Simulation summary

Task: estimate the r2SCAN result for Ca2GaSi3 (Fmmm).
Answer: density of states at the Fermi level 0.43 per eV per atom

Q: What does r2SCAN give for Hf₉In₂Ga intermetallic (P4/mmm)?
A: The density of states at the Fermi level is 0.72 per eV per atom.

Task: estimate the r2SCAN result for Mg₂AgAu intermetallic (Fm-3m).
Answer: density of states at the Fermi level 0.26 per eV per atom

Q: What does r2SCAN give for Mg₃ZnAl₃Ge₂ (magnesium zinc aluminum germanide) (P-62m)?
A: The density of states at the Fermi level is 0.23 per eV per atom.